With r2SCAN with HSE06 band edges, we obtain for a Ca antisite on the Ti site (CaTi) in Ca2Ti3O8 [C2/m] (lattice site 4h, frac. coords 0 0.27 0.5, in the growth limit where the defect forms most readily) (remark: further charges may be stable) a charge-state -1 formation energy (EF at the VB maximum) of 5.59 eV and a charge-state -2 formation energy (EF at the VB maximum) of 6.76 eV.

Calculations on a vacancy on the Tb sublattice (VTb) in KTbS2 [R-3m] (growth conditions giving the lowest defect formation energy) with r2SCAN+rVV10 with HSE06 band edges (remark: further charges may be stable) yield a charge-state +3 formation energy (EF at the VB maximum) of 1.52 eV, a charge-state +2 formation energy (EF at the VB maximum) of 1.99 eV, a charge-state +1 formation energy (EF at the VB maximum) of 2.34 eV, a charge-state -1 formation energy (EF at the VB maximum) of 4.75 eV, a charge-state -2 formation energy (EF at the VB maximum) of 5.80 eV and a charge-state -3 formation energy (EF at the VB maximum) of 7.42 eV.

Calculations on a vacancy on the Se sublattice (VSe) in Ba2SeS [R-3m] (growth conditions giving the lowest defect formation energy) with r2SCAN+rVV10 with HSE06 band edges (remark: further charges may be stable) yield a charge-state +2 formation energy (EF at the VB maximum) of -4.16 eV, a charge-state +1 formation energy (EF at the VB maximum) of -2.51 eV and a charge-state 0 formation energy (EF at the VB maximum) of 0.36 eV.

With r2SCAN with HSE06 band edges, we obtain for Cu vacancy in SrLuCuS3 [Cmcm] (in the growth that favours it most) a charge-state +1 formation energy (EF at the VB maximum) of 0.96 eV, a charge-state 0 formation energy (EF at the VB maximum) of 0.92 eV and a charge-state -1 formation energy (EF at the VB maximum) of 0.97 eV.

With r2SCAN with HSE06 band edges, we obtain for a vacancy on the Si sublattice (VSi) in Mg2Si [Fm-3m] (growth conditions giving the lowest defect formation energy) (remark: further charges may be stable) a charge-state +2 formation energy (EF at the VB maximum) of 1.05 eV, a charge-state +1 formation energy (EF at the VB maximum) of 1.58 eV and a charge-state 0 formation energy (EF at the VB maximum) of 2.13 eV.

Calculations on a substitutional Sm impurity at the W site (SmW) in W3Te2Se4 [P-6m2] (Wyck. 2h, x/a = 1/3, y/b = 2/3, z/c = 0.33, growth limit with the lowest defect E_f) with r2SCAN+rVV10 with HSE06 band edges (remark: further charges may be stable) yield a charge-state +1 formation energy (EF at the VB maximum) of 3.74 eV, a charge-state 0 formation energy (EF at the VB maximum) of 3.67 eV and a charge-state -1 formation energy (EF at the VB maximum) of 3.79 eV.

Calculations on Li at an interstitial site (Li_i) in tetragonal KBH4 (Δμ from equilibrium with the host's decomposition products) with r2SCAN with HSE06 band edges (remark: further charges may be stable) yield a charge-state +1 formation energy (EF at the VB maximum) of -4.05 eV.

With r2SCAN+rVV10 with HSE06 band edges, we obtain for Re on W's site in 2H-WS2 [P63/mmc] (in the growth that favours it most) a charge-state +1 formation energy (EF at the VB maximum) of 0.12 eV and a charge-state -1 formation energy (EF at the VB maximum) of 2.62 eV.

Calculations on H at an interstitial site (H_i) in celestine (SrSO4) (growth conditions giving the lowest defect formation energy) with r2SCAN with HSE06 band edges yield a charge-state +1 formation energy (EF at the VB maximum) of -1.79 eV, a charge-state 0 formation energy (EF at the VB maximum) of 3.36 eV and a charge-state -1 formation energy (EF at the VB maximum) of 6.66 eV.

Calculations on a vacancy on the Se sublattice (VSe) in In2TeSe4 [I4/m] (growth conditions giving the lowest defect formation energy) with r2SCAN+rVV10 with HSE06 band edges (remark: further charges may be stable) yield a charge-state +2 formation energy (EF at the VB maximum) of 0.65 eV, a charge-state +1 formation energy (EF at the VB maximum) of 1.85 eV, a charge-state 0 formation energy (EF at the VB maximum) of 1.69 eV, a charge-state -1 formation energy (EF at the VB maximum) of 3.45 eV and a charge-state -2 formation energy (EF at the VB maximum) of 5.11 eV.

With r2SCAN with HSE06 band edges, we obtain for a substitutional C impurity at the O site (C_O) in V2O3(SeO4)2 [C2/c] (Wyckoff site 8f, x = 0.24, y = 0.15, z = 0.28, chemical potentials fixed by the decomposition phases) (remark: further charges may be stable) a charge-state +3 formation energy (EF at the VB maximum) of -2.07 eV, a charge-state +2 formation energy (EF at the VB maximum) of -1.06 eV and a charge-state +1 formation energy (EF at the VB maximum) of 1.40 eV.

Calculations on Mo on Mg's site in MgMoO4·H2O [P-1] (in the growth that favours it most) with r2SCAN with HSE06 band edges yield a charge-state +3 formation energy (EF at the VB maximum) of -5.77 eV, a charge-state +2 formation energy (EF at the VB maximum) of -4.21 eV, a charge-state +1 formation energy (EF at the VB maximum) of -1.68 eV, a charge-state 0 formation energy (EF at the VB maximum) of 2.92 eV, a charge-state -1 formation energy (EF at the VB maximum) of 8.17 eV and a charge-state -2 formation energy (EF at the VB maximum) of 14.15 eV.

Calculations on a substitutional Mg impurity at the Y site (MgY) in perovskite YGaO3 (growth conditions giving the lowest defect formation energy) with r2SCAN with HSE06 band edges yield a charge-state +2 formation energy (EF at the VB maximum) of 1.28 eV, a charge-state 0 formation energy (EF at the VB maximum) of 2.37 eV and a charge-state -1 formation energy (EF at the VB maximum) of 3.42 eV.

Calculations on Al on Mg's site in Mg2Sn2As3P [C2] (in the growth that favours it most) with r2SCAN+rVV10 with HSE06 band edges yield a charge-state +1 formation energy (EF at the VB maximum) of -0.40 eV and a charge-state 0 formation energy (EF at the VB maximum) of 1.07 eV.

With r2SCAN with HSE06 band edges, we obtain for a vacancy on the Cu sublattice (VCu) in LaCuHf2N4 [Cmcm] (Δμ from equilibrium with the host's decomposition products) a charge-state 0 formation energy (EF at the VB maximum) of 0.74 eV and a charge-state -1 formation energy (EF at the VB maximum) of 0.74 eV.

With r2SCAN with HSE06 band edges, we obtain for a vacancy on the Hf sublattice (VHf) in CuInHfS4 [Imma] (growth conditions giving the lowest defect formation energy) (remark: further charges may be stable) a charge-state -4 formation energy (EF at the VB maximum) of 5.90 eV.